Computed values

Within SevenNet-l3i5 (machine-learned potential), CoNiTe2 (P-3m1) (remark: without LO-TO splitting) is found to have a highest Γ-point phonon frequency of 202 cm^-1.
Within PBEsol, Cs2InCuO2 (C2/m) is found to have a ρ_calc of 4.354 g/cm^3, a mean nearest-neighbour (NN) spacing of 2.273 Å, a unit-cell parameter a of 11.61 Å, a b lattice parameter of 5.817 Å, a c lattice constant of 5.381 Å and a conventional-cell β of 92.00 °.
t-zirconium(IV) oxide (under an applied pressure of 8 GPa) was studied in BLYP (remark: doubtful), where its hole effective mass mh* harmonically averaged over directions equals 1.237 m_e.
Within PBEsol, KTi2CP (P4mm) ((110) in-plane biaxial strain of -2.25%, no out-of-plane cell relaxation) (remark: without LO-TO splitting) is found to have a highest Γ-point phonon frequency of 625 cm^-1.
Ru2PtNi (P4mm) ((001) in-plane biaxial strain of +2.4%, no out-of-plane cell relaxation) was studied in MACE-MPA-0 (machine-learned potential), where its energy relative to the unstrained structure equals 24.70 meV atom⁻¹ and its average in-plane stress (tensile positive) equals 11.24 GPa.
ZnN4H8Br2 (C2/m) ((001) plane strained biaxially by +2%) was studied in HSE06@PBE, where its calculated lowest direct band-gap energy E_dir equals 5.736 eV.
Ga2ScN3 (P63mc) (+2.4% strain along the [11-20] axis, no transverse cell relaxation) was studied in PBE, where its calculated lowest direct band-gap energy E_dir equals 1.879 eV.
TiReSe4 (P-6m2) was studied in PBE+D3(BJ), where its V/N equals 20.2 Å^3/atom.
Within WC, β-quartz silicon(IV) oxide ((10-10) plane strained biaxially by +2.4%) (remark: doubtful) is found to have a hole effective mass mh* harmonically averaged over directions of 2.485 m_e.
1T-hafnium(IV) sulfide was studied in PBE+D3(BJ), where its K0 equals 40 GPa. Measurements on it find a bulk modulus of 31.9 GPa.
Within LDA, h-boron nitride ((0001) in-plane biaxial strain of +2%, no out-of-plane cell relaxation) is found to have a conduction-band effective mass of 0.50 m_e.
Y3AlN4 (R-3m) was studied in PBEsol (remark: without LO-TO splitting), where its highest Γ-point phonon frequency equals 615 cm^-1.
Within PBE+U, K4CdNi3F12 (R-3m) is found to have a maximum atom-resolved spin moment of 1.830 μ_B.
TiGeO4 (F-43m) was studied in PBEsol (remark: without LO-TO splitting), where its highest Γ-point phonon frequency equals 1018 cm^-1.
HfZr3O8 (Pmm2) ((100) plane strained biaxially by +2.4%) was studied in PBEsol, where its conduction-band effective mass equals 0.84 m_e.
Within PBE, MgZnO2 (P-4m2) ((001) plane strained biaxially by +1%) (remark: without LO-TO splitting) is found to have a highest Γ-point phonon frequency of 516 cm^-1.
Sc4Co4Zn3In (Amm2) was studied in PBE, where its V/N equals 16.0 Å^3/atom.
Within PBE, Sc2ZrHfO7 (Cmc21) is found to have a conduction-band effective mass of 2.47 m_e.
Cu3In4Sn (P4mm) was studied in PBE+D3(BJ), where its unit-cell parameter a equals 3.102 Å, its c lattice constant equals 16.09 Å, its ρ_calc equals 8.243 g/cm^3 and its mean nearest-neighbour (NN) spacing equals 2.826 Å.
manganese diboride (P6/mmm) was studied in r2SCAN (remark: not the ground state), where its average DOS within approximately ±0.2 eV of the Fermi level equals 0.339 states/eV per atom, its mean magnitude of the group velocity on the Fermi surface equals 4.649 10⁵ m/s, its spin polarization ratio near the Fermi energy equals 3.38 % and its maximum atom-resolved spin moment equals 2.117 μ_B. As measured, it has an ordered moment of 2.6 μB (for Mn, 77 K).
Within LDA, C3Si5 (Cmm2) is found to have a calculated electronic band gap of 0.00 eV.
Within PBEsol+D3(BJ), nitratine (NaNO3) (R-3c) (at 8 GPa) (remark: doubtful) is found to have a hole effective mass mh* harmonically averaged over directions of 6.589 m_e.
CdZnS2 (Ima2) (-3% biaxial strain in the (100) plane) was studied in PET-OMat-S+D3(BJ) (machine-learned potential), where its energy relative to the unstrained structure equals 13.10 meV atom⁻¹ and its average in-plane stress (tensile positive) equals -3.115 GPa.
Sr2HfSnO6 (Fm-3m) was studied in SevenNet-0 (machine-learned potential), where its softest optical mode frequency at q = 0 (negative if unstable) equals -150.3 cm^-1.